Simulation summary

Calculations on CdZnS2 in P3m1, #156 (+2% biaxial strain in the (10-10) plane) with RPBE yield a calculated E_g^dir of 1.330 eV.